{"formula": "Nb6VPd", "sg": "I4/mmm", "xc": "optB88-vdW", "D(E) averaged from about 0.2 eV below to about 0.2 eV above E_F [states/eV per atom]": 0.994}
{"formula": "TiS", "sg": "P-6m2", "case": "Sc_{Ti} center, 1 in 18", "xc": "r²SCAN", "D(E) averaged from about 0.4 eV below to about 0.4 eV above E_F [states/eV per atom]": 0.387}
{"formula": "Mg4In5Ga", "sg": "P4/mmm", "case": "(110) surface, 9.1 Å film", "xc": "HSE12s", "work function φ [eV]": 4.03}
{"formula": "SrIrIn4", "sg": "Pmma", "case": "Pb_{In} center (next to 2 Ir), 1 in 16", "xc": "r²SCAN", "unit cell dimension a [Å]": 8.698, "lattice constant b [Å]": 4.383, "cell length c [Å]": 7.715, "mean dopant–neighbour distance over the 2 closest atoms [Å]": 2.648, "lattice volume change on a per-atom basis [%]": 0.889}
{"formula": "MgCd3S4", "sg": "P3m1", "case": "In substituting for Mg, 1 in 4", "xc": "PBEsol", "remark": "doubtful", "energy of substitution [eV]": 2.54}
{"formula": "Pd2CuAl3", "sg": "P-3m1", "xc": "PBEsol", "unit cell dimension a [Å]": 4.262, "cell length c [Å]": 5.231}
{"formula": "Bi2O2Se", "sg": "C2/c", "case": "(100) slab, 16.5 Å film", "xc": "vdW-DF2", "remark": "doubtful: it includes the strain energy of another functional's geometry", "surface energy σ [J/m2]": 0.32}
{"formula": "W6PdIr", "sg": "Pm-3", "xc": "HSE06", "volume [Å^3/atom]": 15.5}